Task: estimate the PET-OMat-S (machine-learned potential) result for ordered In₀.₆₂₅Ga₀.₃₇₅Te (space group C2).
Answer: volume 32.3 Å³/atom

Q: What does r2SCAN+rVV10 give for neutral antisite Mo on the Hf sublattice (Mo_Hf) (6-fold site) in HfMoN₂ (space group P3) (36-atom cell, from the pure elements) (remark: doubtful: it includes the strain energy of another functional's geometry)?
A: The formation energy is 3.78 eV.

Q: What does DFT (PBE) give for the (10-10) surface of WN (space group P63/mmc) (7.3 Å film)?
A: The work function is 5.08 eV.
In the lab, WN (phase not stated) shows a work function of 5 eV (capacitor top electrode material).

Task: estimate the DFT (PBE) result for AlP (space group R-3m).
Answer: computed band gap 0.72 eV
When AlP (F-43m) is measured, the band gap is 2.52 eV.

Task: estimate the DFT (PBE) result for a Ge substitutional on Bi (Ge_Bi) (site 2 of 3) in Bi₇Sb (space group R3m) (7.14% Ge).
Answer: lattice constant a 8.999 Å, lattice constant c 12.04 Å, mean distance from the doped site to its 3 nearest neighbours 2.885 Å and change in volume per atom -3.289 %

Q: What does PBE+D3 give for a (112̄0) slab of AlN (aluminum nitride) (9.3 Å film) (remark: doubtful: it includes the strain energy of another functional's geometry)?
A: The surface energy is 2.56 J/m2.

Task: estimate the DFT (PBE) result for the (110) surface of W4Mo (space group C2/m) (4.2 Å film).
Answer: surface energy 3.30 J/m2

Q: What does PET-OMat-S+D3(BJ) (machine-learned potential) give for a 2D sheet of ordered In₀.₅Ga₀.₅Se (space group R3m) (4 layers)?
A: The cleavage energy is 0.32 J/m2.

Task: estimate the DFT (r2SCAN) result for the (100) surface of In2AlAs2Sb (space group Imm2) (4.3 Å film).
Answer: ionization energy 5.33 eV

Q: What does DFT (r2SCAN) give for the (100) surface of Cu3Al (space group Pmmn) (8.3 Å film)?
A: The work function is 4.87 eV.

Q: What does optB88-vdW give for the (110) AuPt surface (space group P4/mmm) (12.1 Å film)?
A: The work function is 5.82 eV.

Task: estimate the WC result for a neutral H interstitial defect (Hᵢ) in ordered In₀.₅Al₀.₅N (space group P3m1) (36-atom cell) (remark: doubtful).
Answer: net spin moment of the cell 0.115 μB and largest spin moment on one atom 0.027 μB

Task: estimate the PET-OMat-S (machine-learned potential) result for an Au substitutional on Pt (Au_Pt) in MnP-type platinum silicide (1 in 16).
Answer: substitution energy 1.80 eV

Task: estimate the DFT (r2SCAN) result for BeMgO₂ (space group Cm) (remark: doubtful: it includes the strain energy of another functional's geometry).
Answer: formation energy -2.81 eV/atom

Task: estimate the PET-OMAD-S (machine-learned potential) result for CsCl-type MoTa.
Answer: volume 16.3 Å³/atom

Q: What does LDA+U give for CrO₃ (chromium trioxide) (space group Ama2)?
A: The computed widest gap near the Fermi level is 2.010 eV and the computed gap between filled and empty levels is 2.010 eV.
Experiment gives it an optical gap of 2.0 eV (crystalline).